{"formula": "H atom transfer from adsorbed CH2C(C)CH2 to the Al-terminated RuAl(100) surface, leaving CH2C(C)CH*", "xc": "rev-vdW-DF2", "remark": "not checked against measurements", "ΔE_rxn (species adsorbed separately) [eV]": 1.47}
{"formula": "the reaction B2* → 2 B* on Si-terminated NiSi2(111)", "xc": "harmonic transition-state theory on RPBE//rev-vdW-DF2", "lg(k_fwd/s⁻¹) at 200 °C": -2.9, "lg(k_fwd/s⁻¹) at 300 °C": -0.1, "lg(k_fwd/s⁻¹) at 400 °C": 1.8, "log10(k_rev/s⁻¹) at 300 °C, per site at unit coverages": 8.6}
{"formula": "amorphous Ga2O3", "case": "Ga atom (bonded to 5 O; 2.67 Å from the defect) at interstitial H (charge -1; as a hydroxyl; nearest metals Ga at 2.5 Å, Ga at 2.6 Å, Ga at 2.6 Å, Ga at 2.7 Å and Ga at 3.0 Å)", "xc": "r2SCAN", "remark": "not checked against measurements; a learned potential made the glass; metals trap two of the electrons, and in HSE06 such forms are almost never as stable as charge +1; without the cell's charged background, about 0.2 eV higher per unit of positive charge; with the core hole its sign may differ", "initial-state chemical shift of the Ga 1s binding energy from its mean in the defect-free film [eV]": -0.51, "Ga 1s binding energy shift in the initial-state approximation, relative to the same atom without the defect [eV]": -0.59}
{"formula": "gas-phase bond fission of VCl3I yielding VCl3 + I", "xc": "ωB97M-V//ωB97X-D3(BJ)", "remark": "not checked against measurements; unsure, as CCSD(T) disagrees", "ΔE_diss(0 K) [eV]": 1.35}